Calculations on CaAu2 (No. 74) ((101) top surface, current in that plane and perpendicular to [11-1], single crystal with fully diffuse surfaces) with r2SCAN + a Boltzmann size-effect model (remark: not checked against measurements; its bulk resistivity comes from a calculation that missed its lab check) yield a square-wire resistivity at 295 K (5 nm wide) of 57.2 μΩ cm, a square-wire resistivity at 295 K (10 nm wide) of 35.8 μΩ cm and a square-wire resistivity at 295 K (20 nm wide) of 25.1 μΩ cm.

Calculations on Pd2In (No. 62) ((011) top surface, current in that plane and perpendicular to [100], single crystal with fully diffuse surfaces) with r2SCAN + a Boltzmann size-effect model (remark: not checked against measurements; its bulk resistivity comes from a calculation that missed its lab check) yield a square-wire resistivity at 295 K (5 nm wide) of 30.3 μΩ cm, a square-wire resistivity at 295 K (10 nm wide) of 18.8 μΩ cm and a square-wire resistivity at 295 K (20 nm wide) of 13.0 μΩ cm.

With r2SCAN + a Boltzmann size-effect model, we obtain for WNi4 (No. 87) ((101) top surface, current in that plane and perpendicular to [11-1], single crystal with fully diffuse surfaces) (remark: not checked against measurements; its bulk resistivity comes from a calculation that missed its lab check) a square-wire resistivity at 295 K (5 nm wide) of 60.3 μΩ cm, a square-wire resistivity at 295 K (10 nm wide) of 45.4 μΩ cm and a square-wire resistivity at 295 K (20 nm wide) of 37.9 μΩ cm.